| crystal | theory | remark | result |
|---|---|---|---|
| gas-phase reaction MoI4 + NH3 → MoI3(NH2) + HI | ωB97M(2)//PBE0-D3(BJ) | not checked against measurements; the barrier from the reactants' complex may be much higher | activation enthalpy at 298 K (one step, from separated reactants) 86.1 kJ/mol |
| gas-phase reaction ZnCl(NHtBu) → ZnCl(NH2) + Me2C=CH2 | PBE0-D3(BJ) | not checked against measurements | activation enthalpy at 298 K (one step) 262.7 kJ/mol; activation entropy at 298 K and 1 bar (one step) -2 J/(mol K) |
| gas-phase reaction TiCp(NMe2)3 + HF → TiF(NMe2)3 + CpH | r2SCAN-D4//PBE0-D3(BJ) | not checked against measurements; the barrier from the reactants' complex may be much higher | activation enthalpy at 298 K (one step, from separated reactants) 18.2 kJ/mol |
| gas-phase reaction Nb(OMe)5 + H2O → Nb(OH)(OMe)4 + MeOH | ωB97M(2)//PBE0-D3(BJ) | not checked against measurements; the saddle lies below the separated products; the reactants first form a complex; the barrier from the reactants' complex may be much higher | activation enthalpy at 298 K (one step, from separated reactants) -17.3 kJ/mol |